AgInCl2 (#166)
functional: GGA-PBEsol
remark: doubtful
mean electron mass: 0.44 electron masses

ZnCdSn2O6 (#146)
functional: GGA-PBE
mean electron mass: 0.16 electron masses

In8TeSSe6 (#160)
functional: PBE+D3
mean electron mass: 0.07 electron masses

Ta3NbO10 (Pmm2)
functional: GLLB-SC
mean electron mass: 0.76 electron masses

In2GaAlO6 (#146)
functional: r²SCAN
mean electron mass: 0.25 electron masses

Ga6P5As (#156)
functional: GGA-PBEsol
remark: doubtful
mean electron mass: 0.32 electron masses

ScGaAlN3 (#156)
functional: GGA-PBE
mean electron mass: 0.47 electron masses

ScBi2AlO6 (#146)
functional: LDA
mean electron mass: 0.97 electron masses

MgCd3Zn3O7 (#8)
functional: revPBE+D3
mean electron mass: 0.13 electron masses

Pb2CrMoO8 (#119), same cell size and shape as Ca2CrMoO8
functional: r²SCAN
remark: doubtful
mean electron mass: 0.80 electron masses

CuScBr4 (#12)
functional: LDA
remark: doubtful
mean electron mass: 1.01 electron masses

LuNaSSe (#109), uniaxially strained by +1.5% along [110]
functional: PBE+rVV10L
mean electron mass: 0.37 electron masses

AgHgAsTe3 (#9)
functional: GGA-PBE
mean electron mass: 0.33 electron masses

ScZnInO4 (#160)
functional: r2SCAN+rVV10
mean electron mass: 0.28 electron masses

YSc2AlN4 (#8), ε_biax = +0.75% in the (100) plane
functional: GGA-PBEsol
remark: doubtful: the gap is so narrow that the bands may be inverted
mean electron mass: 0.26 electron masses

germanium monosulfide, 2D form
functional: GGA-PBE
mean electron mass: 0.33 electron masses